Computed values

PBEsol (partly with r2SCAN force constants) + T-matrix and Boltzmann transport predicts that a Cr substitutional on C (Cr_C) in 3C-SiC (charge state +1, 3 unpaired electrons, off-site Cr resembling a vacancy-interstitial pair, free-carrier scattering neglected, defect concentration 1 × 10²⁰ cm⁻³) (remark: the same calculation in r2SCAN missed its lab check on dopants that give free carriers; the defect's scattering is probably a little low; leaves out scattering by the defect's spin or reorientation; may not be converged in the phonon mesh) has a phonon thermal conductivity at 300 K with mean free paths limited to 20 nm by boundary scattering of 25.2 W/(m K), a phonon thermal conductivity at 300 K with mean free paths limited to 100 nm by boundary scattering of 47.8 W/(m K) and a phonon thermal conductivity at 300 K with mean free paths limited to 1000 nm by boundary scattering of 71.8 W/(m K).
PBEsol (partly with r2SCAN force constants) + T-matrix and Boltzmann transport predicts that interstitial H (H_i) in sapphire (Al2O3) (direction-averaged, q = -1, n_def = 1e20 cm⁻³, carrier-phonon scattering not included) (remark: the same calculation in r2SCAN missed its lab check on dopants that give free carriers; the defect's scattering is probably a little low) has a phonon thermal conductivity at 300 K with mean free paths limited to 20 nm by boundary scattering of 11.2 W/(m K), a phonon thermal conductivity at 300 K with mean free paths limited to 100 nm by boundary scattering of 18.2 W/(m K) and a phonon thermal conductivity at 300 K with mean free paths limited to 1000 nm by boundary scattering of 26.8 W/(m K).